First-principles data

Pt3TeS5 in Cm by vdW-DF-cx -> E_form -0.4 eV/atom
tetragonal BiSrCs in P4/nmm, no. 129 by optB88-vdW -> volume 51 Å³/atom
orthorhombic Be₄CdS₂Se₃ in Imm2, no. 44, +1.5% uniaxial strain along [010] by DFT (LDA) -> ΔE vs. the undeformed cell 1.361 meV per atom, tension-positive uniaxial stress 1.749 GPa
rhombohedral BeK₂Rb₂As₂ in R3̄m, no. 166 by DFT (r2SCAN) -> electron effective mass 0.29 m0
tetragonal Cd₂GeSiP₄ in I4̄, no. 82 by WC -> E_form -0.2 eV/atom
rhombohedral Al₅P₃Bi₂ in R3m, no. 160 by hybrid DFT (HSE06) -> E_form -0.3 eV/atom
MoSi2-type ZnTi₂ by DFT-PBEsol -> N(E) within ~0.2 eV of E_F 1.000 states/eV per atom, average band velocity magnitude at E_F 2.752 10⁵ m/s, Drude ħω_p (rms average over x, y and z) 3.995 eV, free-carrier plasma energy in the ab plane 4.043 eV, bare c-axis plasma frequency ω_p,c 3.899 eV, direction-averaged ρλ 9.803 10⁻¹⁶ Ω m²
monoclinic HgZn₂AsI₃ in Pm, no. 6, +2.4% biaxial strain in the (010) plane, other dimensions held by PET-OMAD-S (machine-learned potential) (remark: without LO-TO splitting) -> highest optical phonon frequency at Γ 247 cm-1
Sc2TiGa in P4/mmm by DFT-PBEsol -> E_form -0.3 eV/atom
orthorhombic V₂HfC₂ in Immm, no. 71 by SevenNet-l3i5 (machine-learned potential) -> E_form -0.7 eV/atom
rhombohedral Pt₂Nb₃Ta₃ in R32, no. 155 by LAK (remark: doubtful: it includes the strain energy of another functional's geometry) -> E_form -0.5 eV/atom
monoclinic BiSb₃S₄Te₂ in Cm, no. 8, +2% uniaxial strain along [010] by r²SCAN+D3(BJ) -> a 19.17 angstrom, cell length b 4.132 angstrom, c 7.050 angstrom, crystallographic density D_x 5.746 g/cm³, mean NN distance 2.762 angstrom, minimum first-shell distance around Bi 2.824 angstrom
Al2TeS4 in C2/m by rVV10 -> incompressibility 22 GPa
tetragonal Mg₂Na₂PSb in P4mm, no. 99 by WC -> calculated band gap 0.8 eV
trigonal In₂Mg₂S₃Te₂ in P3̄m1, no. 164 by r²SCAN+D3(BJ) -> lowest zone-center optical phonon frequency (negative if imaginary) 23.39 cm-1
orthorhombic SnCa₂S₃ in Immm, no. 71 by PET-OMAD-S (machine-learned potential) -> E_form -1.6 eV/atom